DFT results

HSE06 + Boltzmann transport with a constant mean free path run on Mo2OsB2 (Pnnm), r2SCAN structure, axes c < a < b (remark: not checked against measurements) finished: transverse orbital magnetoresistance Δρ/ρ (averaged over three axes, with field times mean free path at 100 T nm) = 3.8 %, transverse orbital magnetoresistance Δρ/ρ (averaged over three axes, with field times mean free path at 1000 T nm) = 69 %, longitudinal orbital magnetoresistance Δρ/ρ (averaged over three axes, with field times mean free path at 100 T nm) = 2.2 %, longitudinal orbital magnetoresistance Δρ/ρ (averaged over three axes, with field times mean free path at 1000 T nm) = 30 %
DD-PBE0 on HSE06 geometries run on alpha-quartz silicon(IV) oxide (P3221), pair made of N replacing O and Ga replacing Si, charge +1, spin 1/2, about C1 symmetry, nucleus: Si with 4 O at 1.58 to 1.73 Å, 2.83 Å from the atom with the most spin finished: net spin on the atom (in its Voronoi cell) = 0.003 electrons
r2SCAN run on non-crystalline InGaZnO4, O atom (bonded to 1 In, 1 Ga and 2 Zn; 3.78 Å from the defect) at an O vacancy (charge +2; the missing O was bonded to 1 In, 1 Ga and 2 Zn; nearest metals Ga at 2.0 Å, Zn at 2.1 Å, Zn at 2.2 Å, In at 2.4 Å and Ga at 3.5 Å) (remark: not checked against measurements; a learned potential made the glass; without the cell's charged background, about 0.2 eV higher per unit of positive charge; with the core hole its sign may differ) finished: initial-state O 1s binding-energy shift (relative to its element's mean in the defect-free film) = 0.13 eV, initial-state O 1s binding-energy shift (relative to the same atom without the defect) = 0.18 eV
B2GP-PLYP-D3(BJ)//ωB97X-D3(BJ) run on gas-phase dissociative electron attachment e⁻ + PhEt → CH2Ph⁻ + CH3, parent molecule: ethylbenzene (remark: not checked against measurements) finished: thermochemical threshold energy at 0 K = 2.38 eV
CCSD(T)//PBE0-D3(BJ) run on the gas-phase reaction TeBr2 + H2O → TeBr(OH) + HBr (remark: not checked against measurements; the barrier from the reactants' complex may be much higher) finished: activation enthalpy at 298 K (one step, from separated reactants) = 73.1 kJ/mol
r2SCAN run on monoclinic hafnium(IV) oxide (P21/c), pair made of N in an interstitial position and Si replacing Hf, charge +3 (remark: such values missed their lab check) finished: initial-state O 1s binding-energy shift from the perfect crystal (mean over 2 atoms 1.9 Å from the defect's centre) = 2.85 eV, initial-state O 1s binding-energy shift from the perfect crystal (one atom 2.0 Å from the defect's centre, the lower in value of 2 sorts there) = 1.19 eV, initial-state O 1s binding-energy shift from the perfect crystal (one atom 2.0 Å from the defect's centre, the higher in value of 2 sorts there) = 2.63 eV, initial-state O 1s binding-energy shift from the perfect crystal (one atom 2.1 Å from the defect's centre, the lower in value of 2 sorts there) = 0.99 eV, initial-state O 1s binding-energy shift from the perfect crystal (one atom 2.1 Å from the defect's centre, the higher in value of 2 sorts there) = 1.19 eV, initial-state O 1s binding-energy shift from the perfect crystal (one atom 2.2 Å from the defect's centre) = 1.11 eV
RPBE run on Σ3 (111)[1-10] symmetric tilt grain boundary in bcc Mo, pulled along its normal at 0 K with the lateral lattice held, 30-site bicrystal 4.5 Å across at its narrowest with boundaries 14 Å apart (remark: not checked against measurements) finished: change in the ideal tensile strength from the perfect crystal's (that being pulled the same way in its smallest cell) = -15.8 %
HSE06 (relaxed in HSE06) run on hydrogen interstitial defect in a-Ga-Zn-O, Ga/Zn = 5/1, 174-atom sample no. 1 (remark: a learned potential made the glass; not checked against measurements; the RPA puts such levels lower in energy) finished: transition level below conduction band (+1/-1, between each charge's most stable site, counting only the hydride at -1) = -0.42 eV, transition level below conduction band (+1/-1, between each charge's most stable site) = -0.34 eV
r2SCAN+rVV10 run on Ru (0001), bare, reaction Ru(tmm)(CO)3 → C7H5O3Ru* + H* (by C-H scission; Ru(tmm)(CO)3 = tricarbonyl(trimethylenemethane)ruthenium) at a full inhibitor layer of butanethiol (bound by BuSH → C4H9S* + ½ H2; 5.7 per nm²), 1.57 nm² cell (remark: not checked against measurements; from a constrained structure, not a true saddle; the inhibitors move aside, over an unknown barrier) finished: transition-state energy (relative to the separated reactants) = 4.40 eV, activation barrier (from the adsorbed state) = 4.80 eV, shift of the transition-state energy by the inhibitor (inhibited less uninhibited surface, each at its best site) = 8.03 eV
r2SCAN+rVV10 run on otherwise H-covered Ge(001)-2×1, band of the antisymmetric Ge-H stretch of GeH3 bonded to Ge (2 modes per cell) at the reacting site before the step GeH3* → GeH* + H2(g) (at the two atoms of one dimer (Ge-GeH3 and Ge-H)), 2.6 nm² cell finished: mean length of the stretching bonds = 1.530 Å, Cartesian force constant between the bond's two atoms (along the bond) = 15.7 eV/Å²
PBEsol at r2SCAN's lattice run on β-trisilicon tetranitride, interstitial N, charge -3, C3h symmetry, atom: the defect's N, with 3 Si as neighbours finished: single-atom (Einstein) wavenumber (stiffest axis, with all other atoms held) = 852 cm-1
PBEsol ΔSCF on r2SCAN+rVV10 geometries run on Si(111), with one H on each top Si atom, surface Si atom (bonded to H and 3 Si; 1.0 Å below the adsorbate-free surface's top heavy atom) beside reacted H2O2 (split into 2 × OH (on Si)), coverage 0.87 per nm² (remark: other products may be lower) finished: core-level Si 2p3/2 binding energy (from the vacuum level of the adsorbate-free surface, calibrated to one measured line) = 104.16 eV, core-level Si 2p3/2 binding-energy shift (relative to the substrate's own line) = 0.03 eV